First-principles data

Zr-site Al near the a-ZrO2/a-Al2O3 interface, at a depth of 2.7 Å in amorphous ZrO2 from interface 1, 8-fold coordinated by O by HISS (remark: one site in one model; shallow levels aren't counted; includes a wider rearrangement of the stack) => energetically favored charge state with the Fermi level at the top of the valence band of amorphous ZrO2 1 e, q at EF = E_CBM of amorphous ZrO2 -1 e